Simulation summary

The recoil ejection of Ti from the surface of initially bare TiN(100), then modified (N replaced by 2 O: 5.6 per nm²) (kick along the outward normal to the Ti atom, which has 1 Ti-N and 4 Ti-O bonds to the surface and is outermost, 0.71 nm² cell at 0 K, one trajectory after a recoil of 14.67 eV) was studied in r2SCAN molecular dynamics, where its surface-normal KE of Ti (t = 7.14 fs) equals 13.21 eV, its surface-normal KE of Ti (t = 14.86 fs) equals 10.33 eV, its surface-normal KE of Ti (t = 22.29 fs) equals 7.41 eV, its surface-normal KE of Ti (t = 33.24 fs) equals 4.67 eV, its surface-normal KE of Ti (t = 46.69 fs) equals 3.24 eV and its surface-normal KE of Ti (t = 59.98 fs) equals 2.27 eV.